First-principles data

We ran r2SCAN on an O atom (bonded to 1 Ga and 3 Zn; 3.72 Å from the defect) at interstitial H (charge +1; as a hydroxyl; nearest metals Zn at 2.4 Å, In at 2.6 Å, In at 2.7 Å, In at 2.8 Å and In at 2.8 Å) in amorphous InGaZnO4 (cooled at 3 K/ps) (remark: such values missed their lab check; a learned potential made the glass) and found that its C_Q (e²qQ/h) of ¹⁷O is 3.24 MHz and its EFG asymmetry parameter η is 0.50.